Simulation summary

DFT-r2SCAN gives AlPtScSi in C2/m, no. 12 an interband ε2 (3 eV) of 15 and an interband ε2 (5 eV) of 9.8.
DFT-r2SCAN predicts that BaBiC2O6 in C2/c, no. 15 has an interband ε2 (0.5 eV) of 0.05, an interband ε2 (0.75 eV) of 0.01, an interband ε2 (1 eV) of 0.01, an interband ε2 (1.25 eV) of 0.01, an interband ε2 (1.5 eV) of 0.01 and an interband ε2 (2 eV) of 0.01.
DFT-r2SCAN gives H6PtPu in R-3m, no. 166 an interband ε2 (3 eV) of 1.6 and an interband ε2 (5 eV) of 5.4.
DFT-r2SCAN gives Al4Co3Zn in P4/mmm, no. 123 an interband ε2 (0.5 eV) of 54, an interband ε2 (0.75 eV) of 38, an interband ε2 (1 eV) of 36, an interband ε2 (1.25 eV) of 37, an interband ε2 (1.5 eV) of 27 and an interband ε2 (2 eV) of 20.
DFT-r2SCAN predicts that Hf2N3Nb in C2/m, no. 12 has an interband ε2 (0.5 eV) of 41, an interband ε2 (0.75 eV) of 24, an interband ε2 (1 eV) of 47, an interband ε2 (1.25 eV) of 49, an interband ε2 (1.5 eV) of 29 and an interband ε2 (2 eV) of 11.
DFT-r2SCAN predicts that InLa2Sn9 in P4/mmm, no. 123 has an interband ε2 (0.5 eV) of 206, an interband ε2 (0.75 eV) of 140, an interband ε2 (1 eV) of 103, an interband ε2 (1.25 eV) of 63, an interband ε2 (1.5 eV) of 39 and an interband ε2 (2 eV) of 23.
DFT-r2SCAN gives Au6Pd5Pt in Immm, no. 71 an interband ε2 (3 eV) of 12 and an interband ε2 (5 eV) of 5.0.
DFT-r2SCAN gives Pt4Zn2Zr3 in C2/m, no. 12 an interband ε2 (3 eV) of 12 and an interband ε2 (5 eV) of 13.
DFT-r2SCAN gives HfNiY in P4/nmm, no. 129 an interband ε2 (3 eV) of 15 and an interband ε2 (5 eV) of 7.1.
DFT-r2SCAN gives Ir3Si4Y2Zn in P-4m2, no. 115 an interband ε2 (3 eV) of 8.3 and an interband ε2 (5 eV) of 8.3.
DFT-r2SCAN predicts that Cu2RuZr3 in P4/mmm, no. 123 has an interband ε2 (3 eV) of 11 and an interband ε2 (5 eV) of 12.
DFT-r2SCAN predicts that Ag7Ba2In in P-4m2, no. 115 has an interband ε2 (3 eV) of 3.5 and an interband ε2 (5 eV) of 4.4.
DFT-r2SCAN gives AlLaNi in P2_1/c, no. 14 an interband ε2 (0.5 eV) of 59, an interband ε2 (0.75 eV) of 43, an interband ε2 (1 eV) of 37, an interband ε2 (1.25 eV) of 27, an interband ε2 (1.5 eV) of 21 and an interband ε2 (2 eV) of 20.
r2SCAN+rVV10 gives InLa6Se5 in C2/m, no. 12 an interband ε2 (0.5 eV) of 22, an interband ε2 (0.75 eV) of 14, an interband ε2 (1 eV) of 16, an interband ε2 (1.25 eV) of 15, an interband ε2 (1.5 eV) of 9.8 and an interband ε2 (2 eV) of 6.0.
DFT-r2SCAN predicts that Hf4S8Sn in R-3m, no. 166 has an interband ε2 (0.5 eV) of 10, an interband ε2 (0.75 eV) of 2.4, an interband ε2 (1 eV) of 0.77, an interband ε2 (1.25 eV) of 1.0, an interband ε2 (1.5 eV) of 1.2 and an interband ε2 (2 eV) of 0.97.
DFT-r2SCAN gives IrPtGa4 in I41/amd an interband ε2 (3 eV) of 9.0 and an interband ε2 (5 eV) of 4.1.
DFT-r2SCAN gives Al7Nb6 in R-3m, no. 166 an interband ε2 (0.5 eV) of 66, an interband ε2 (0.75 eV) of 44, an interband ε2 (1 eV) of 41, an interband ε2 (1.25 eV) of 37, an interband ε2 (1.5 eV) of 31 and an interband ε2 (2 eV) of 25.
r2SCAN+rVV10 predicts that As3Ba2Hf in Cmcm, no. 63 has an interband ε2 (3 eV) of 8.9 and an interband ε2 (5 eV) of 8.5.
DFT-r2SCAN gives Mg8NiPt2 in C2/m an interband ε2 (3 eV) of 6.3 and an interband ε2 (5 eV) of 3.2.
DFT-r2SCAN predicts that Nb4Zn in C2/m, no. 12 has an interband ε2 (3 eV) of 19 and an interband ε2 (5 eV) of 14.
DFT-r2SCAN predicts that InRh2Zn in P4/mmm, no. 123 has an interband ε2 (3 eV) of 11 and an interband ε2 (5 eV) of 5.5.
DFT-r2SCAN predicts that V2W3Mo2 in C2/m has an interband ε2 (0.5 eV) of 61, an interband ε2 (0.75 eV) of 47, an interband ε2 (1 eV) of 41, an interband ε2 (1.25 eV) of 37, an interband ε2 (1.5 eV) of 32 and an interband ε2 (2 eV) of 25.
DFT-r2SCAN predicts that Mg2Pd5Si2Zn in P4/mbm, no. 127 has an interband ε2 (0.5 eV) of 90, an interband ε2 (0.75 eV) of 48, an interband ε2 (1 eV) of 34, an interband ε2 (1.25 eV) of 28, an interband ε2 (1.5 eV) of 17 and an interband ε2 (2 eV) of 9.5.
DFT-r2SCAN predicts that LaPd6Y in P4/mmm, no. 123 has an interband ε2 (3 eV) of 21 and an interband ε2 (5 eV) of 11.